HSE run on α-quartz SiO2 [P3221], Mg on Si's site next to N on O's site, charge +1, spin 1, about C1 symmetry, nucleus: O with 2 Si at 1.59 to 1.63 Å, 2.79 Å from the atom with the most spin finished: N_p↑ − N_p↓ in the atom's PAW sphere = 0.018 electrons
HSE run on HfO2 [Pca21], Si on Hf's site, charge -1, spin 1/2, about C1 symmetry, nucleus: O with 1 Si at 1.71 Å and 2 Hf at 2.11 to 2.23 Å, 1.71 Å from the atom with the most spin (remark: the electron may be partly the host's own) finished: N_p↑ − N_p↓ in the atom's PAW sphere = 0.033 electrons
HSE run on theta-aluminum(III) oxide [C2/m], Va_O, charge +1, spin 1/2, on the O site with 3 Al at a mean 1.83 Å, about Cs symmetry, nucleus: O with 4 Al at 1.77 to 1.99 Å, 1.77 Å from the atom with the most spin (remark: this charge is never the stable one) finished: N_p↑ − N_p↓ in the atom's PAW sphere = 0.013 electrons
HSE run on bixbyite In2O3 [Ia-3], N on O's site, charge +3, spin 1, about C1 symmetry, nucleus: N with 1 O at 1.26 Å and 1 In at 2.32 Å, part of the defect and with the most spin finished: N_p↑ − N_p↓ in the atom's PAW sphere = 0.816 electrons
HSE run on β-Ga2O3 [C2/m], Zn on Ga's site, charge +1, spin 1, on the Ga site with 4 O at a mean 1.84 Å, about Cs symmetry, nucleus: O with 2 Ga at 1.91 to 2.04 Å and 1 Zn at 2.01 Å, with the most spin, mean of 2 alike finished: N_p↑ − N_p↓ in the atom's PAW sphere = 0.592 electrons
HSE run on sinoite (disilicon dinitride oxide), Hᵢ–Va_O, charge -2, spin 1/2, about C1 symmetry, nucleus: O with 2 Si at 1.62 to 1.64 Å, 3.73 Å from the atom with the most spin finished: N_p↑ − N_p↓ in the atom's PAW sphere = 0.009 electrons
HSE run on InGaZnO4 [P2/m], Al on Zn's site next to N on O's site, Ga and Zn ordered in rows, charge +1, spin 1/2, on the O site with 2 Ga and 2 Zn at a mean 2.03 Å, about Cs symmetry, nucleus: N with 1 Al at 1.91 Å and 2 Ga at 1.96 to 1.97 Å, part of the defect and with the most spin finished: N_p↑ − N_p↓ in the atom's PAW sphere = 0.550 electrons
HSE run on wurtzite AlN [P63mc], C on N's site next to interstitial H, charge +1, spin 1/2, about Cs symmetry, nucleus: N with 4 Al at 1.84 to 1.92 Å, 3.18 Å from the atom with the most spin finished: N_p↑ − N_p↓ in the atom's PAW sphere = 0.035 electrons
HSE run on zinc monoxide, Co_Zn, charge 0, spin 3/2, about C3v symmetry, nucleus: O with 3 Zn at 1.97 Å and 1 Co at 1.99 Å, 1.99 Å from the atom with the most spin, mean of 4 alike finished: N_p↑ − N_p↓ in the atom's PAW sphere = 0.041 electrons
HSE run on magnesium monoxide, P_O, charge +2, spin 1/2, about C2 symmetry, nucleus: O with 6 Mg at 2.09 to 2.18 Å, 2.84 Å from the atom with the most spin, mean of 2 alike (remark: this charge is never the stable one) finished: N_p↑ − N_p↓ in the atom's PAW sphere = 0.029 electrons
HSE run on wurtzite GaN [P63mc], Ga on N's site, charge +3, spin 1/2, about Cs symmetry, nucleus: N with 4 Ga at 1.89 to 1.97 Å, 4.21 Å from the atom with the most spin (remark: this charge is never the stable one) finished: N_p↑ − N_p↓ in the atom's PAW sphere = 0.009 electrons